Calculated properties

[DFT-r2SCAN] RuNi3Si4 (space group #6): average volume per atom = 12.3 Å^3/atom